compound	symmetry	system	method	remark	ionization potential (IP) [eV]	lab value
MoO3	Ama2	(010) surface	r²SCAN	-	8.57	MoO3 (Pnma): ionisation energy 9.5 eV
Tm3O4F(001) surface	C2/m, no. 12	-	r²SCAN	4f levels left out	6.45	-